HSE06 without spin-orbit coupling, averaged at 300 K, over all directions gives NaGaTe2 (space group I4/mcm) (carriers: holes) a non-SOC HSE06 average mh* of 0.51 m_e.

HSE06 gives Sr3GeN3 (space group R-3) a volume of 19 Å³ per atom.

r2SCAN gives tetragonal Sc₂S (space group P4/nmm) a volume of 21 Å³ per atom.

derived from AMSET without the carriers' screening of phonons (r²SCAN's bands fitted to HSE06's, with spin-orbit coupling), and from the phonons' Boltzmann equation (r²SCAN+rVV10) gives 2H β-GaSe a dimensionless figure of merit at 300 K, optimised over hole concentration, using the computed phonon thermal conductivity of 0.0082.